Simulation summary

Task: estimate the r²SCAN result for FeCo2AlC in P4/mmm.
Answer: field gradient Vzz (Al) 0.25 ×10²¹ V/m², field gradient's asymmetry (Al) 0.34, quadrupole coupling size (Al) 0.900 MHz, highest NQR line (Al) 0.264 MHz, field gradient Vzz (C) -0.06 ×10²¹ V/m² and field gradient's asymmetry (C) 0.31

Task: estimate the r²SCAN result for Sc3AlSe6 in Cmc21.
Answer: field gradient Vzz (Al) -0.98 ×10²¹ V/m², field gradient's asymmetry (Al) 0.73, quadrupole coupling size (Al) 3.48 MHz and highest NQR line (Al) 0.962 MHz